Computed values

1. amorphous InGaZnO4, Zn atom (bonded to 4 O; 3.96 Å from the defect) at an O vacancy (charge +2; the missing O was bonded to 1 In and 2 Zn; nearest metals In at 2.2 Å, Zn at 2.4 Å, Zn at 2.5 Å, Ga at 2.7 Å and Ga at 2.8 Å): LAK on r2SCAN geometries (remark: such values missed their lab check; a learned potential made the glass) ⁶⁷Zn quadrupole coupling C_Q (eQV_zz/h) 20.7 MHz
2. Ga1 N1 (space group P63mc, #186), wurtzite-type, uniaxial deformation normal to (10-10) without Poisson relaxation: HSE06 on r2SCAN geometries (remark: not checked against measurements) estimated ideal uniaxial strength with fixed lateral dimensions (stress at the r2SCAN peak strain) 37.8 GPa
3. pair of neutral F and Al atoms in vacuum, ΔE = E_pair − ΣE_atom, lowest electronic state identified: scalar-relativistic PBE0 (remark: not checked against measurements) interaction energy at a separation of 1.4 Å -5.303 eV
4. wurtzite GaN with Mg on 8.33% of the cation sites and Ta on 4.17% of the cation sites, stress-free, one quasi-random Ga42Mg4Ta2N48 cell, single domain: r2SCAN+rVV10 clamped-ion piezoelectric coefficient e33 -0.85 C/m2, e33 − e33^(0), with e33^(0) the clamped-ion term 1.78 C/m2, clamped-ion elastic stiffness constant c33 439 GPa
5. In1 Lu2 Ni2 (space group P4/mbm, #127), r2SCAN-relaxed structure: PBEsol + Boltzmann transport with a constant mean free path (remark: the same calculation in r2SCAN missed its lab check) apparent Hall density at T = 295 K based on the magnitude of the average RH 5.75 ×10²² cm⁻³, Hall mobility at 295 K normalized to a 1 nm mean free path 0.726 cm²/Vs
6. diamond cubic Si (space group Fd-3m), Al on Si's site next to S on Si's site, charge 0, spin 1/2, about Cs symmetry, nucleus: Al with 3 Si at 2.41 to 2.42 Å and 1 S at 2.43 Å, part of the defect, 4.07 Å from the atom with the most spin: DD-PBE0 on HSE06 geometries aluminum-27 nuclear quadrupole coupling eQV_zz/h 17.9 MHz, N↑ − N↓ in the atom's Voronoi cell 0.016 electrons
7. 1L-MoSe2 on polar 1L-In2S3 (α-In2Se3 type), 2×2 overlayer on a (√3×√3)R30° polar substrate strained to fit, octahedral side up, substrate P↓ (away from MoSe2): optB86b-vdW (remark: not checked against measurements; rough, as the gap is nearly or fully closed) VBM relative to the vacuum level above -5.486 eV, E_CBM w.r.t. the vacuum above the top surface -5.462 eV
8. gas-phase dissociative ionization e⁻ + Bi(vinyl)3 → Bi(vinyl)2 + C2H3⁺ + 2 e⁻: B2GP-PLYP-D3(BJ)//ωB97X-D3(BJ) (remark: not checked against measurements) thermodynamic threshold (T = 0 K) 11.00 eV
9. aqueous [RuF(H2O)5]²⁺ ion, octahedrally coordinated, doublet spin state: B3LYP-D4/C-PCM with no outer waters highest harmonic vibrational frequency 3784 cm^-1
10. initially bare Ru(0001), after adsorbing 4.0 N per nm², 0.76 nm² cell: r2SCAN+rVV10 number of broken back bonds per cell 0.0
11. dissociation of cyclo[C(CH2CH3)(SiH2)CHCHCHCH]* into cyclo[C(CH2CH3)(SiH)CHCHCHCH]* and H* on the Ni-terminated (100) slab of δ-Ni2Si (b < a < c): RPBE//rev-vdW-DF2 (remark: not checked against measurements) reaction energy for separately adsorbed reactants and products 0.00 eV
12. indium gallium oxide (amorphous, 2 In per 1 Ga), O atom (bonded to 3 In; 3.04 Å from the defect) at an O vacancy (charge 0; the missing O was bonded to 4 In; nearest metals In at 1.9 Å, In at 2.1 Å, In at 2.2 Å, In at 2.6 Å and In at 3.6 Å): LAK on r2SCAN geometries (remark: such values missed their lab check; a learned potential made the glass; it may ionize in a larger cell) electric quadrupole coupling constant C_Q of the O-17 nucleus 4.95 MHz